At the HSE06 on r²SCAN geometries level, a Ga atom (bonded to 4 O; to 5 O without the defect; 3.38 Å from the defect) at an O vacancy (charge 0; the missing O was bonded to 1 In and 2 Ga; nearest metals In at 1.5 Å, Ga at 1.9 Å, In at 3.2 Å, Ga at 3.2 Å and Ga at 3.4 Å) in a-InGaO (In:Ga = 2:1) (remark: such values missed their lab check; a learned potential made the glass; includes a lasting rearrangement of the glass; the sign means little, as η is near 1) shows a quadrupole coupling C_Q of ⁷¹Ga of -19.8 MHz.
At the HISS level, In substituting for Hf near the a-HfO2/a-In3GaZn2O8 interface (within a-HfO2, 0.7 Å beyond interface 2, first shell of 8 O) (remark: one site in one model; a metastable level in HSE06; includes a wider rearrangement of the stack; involves a charge at which the stack's own anions bond to each other; the same calculation in HSE06 missed its lab check) shows a transition level above valence band of amorphous In3GaZn2O8 (+1/0) of 1.60 eV.